{"compound": "reaction of SiHCl3 with CH3SH to form SiCl3SCH3 and H2 in the gas phase", "method": "ωB97X-D3(BJ)", "H-H distance (new bond in the second product) [Å]": 0.76, "H-H Mayer bond order (new bond in the second product)": 1.00}
{"compound": "reactant complex of the gas-phase protolysis MoH2(EtCp)2 + HCl → MoH(EtCp)2Cl + H2", "system": "singlet", "method": "ωB97X-D3(BJ)", "H-H distance (bond that the reaction forms) [Å]": 1.67, "H-H Mayer bond order (bond that the reaction forms)": 0.05}